First-principles data

We ran r2SCAN molecular dynamics on the recoil ejection of AlCl2 from the surface of surface obtained by adding 10.9 Cl atoms per nm² to bare Al(111) (kick along the outward normal to the group AlCl2 as a whole, which has 2 Al-Cl bonds to the surface and whose Al lies 1.96 Å below the highest atom, 0.83 nm² cell at 0 K, one trajectory after a recoil of 3.154 eV) and found that its angle of its flight from the normal (as the AlCl3 comes clear) is 29 degrees, its kinetic energy of its lateral motion (as the AlCl3 comes clear) is 0.03 eV, its kinetic energy of its rotation and vibration (as the AlCl3 comes clear) is 0.22 eV, its kinetic energy of the slab (as the AlCl3 comes clear) is 0.63 eV and its largest displacement in the slab (as the AlCl3 comes clear) is 1.31 Å.